1. clean AlN(10-10), Cl atom (bonded to Cl, and to Al of the surface) of intact adsorbed Cl2, θ = 1.08 nm⁻²: r2SCAN ΔSCF on r2SCAN+rVV10 geometries (remark: its lab check passed, but had no case like this; at best metastable, as a reacted form is lower; less sure, as electrons probably drifted into a level that the hole pulls down) Cl 2p3/2 binding energy (referenced to the vacuum level of the adsorbate-free surface, calibrated to one measured line) 204.92 eV
2. 8-formula-unit CaTiO3 perovskite supercell with 1 Sr substituted for Ca and 1 Zr for Ti, one quasirandom arrangement, vanishing stress tensor, sp. gr. P1, pseudocubic directions labeled so that a ≤ b ≤ c: r2SCAN+rVV10 (remark: not checked against measurements; the perovskite cell's tilts and polarity may come from its cation order) average cation–anion–cation bond angle between linked octahedra 154.4 degrees, maximum lattice angle deviation from 90° 0.8 degrees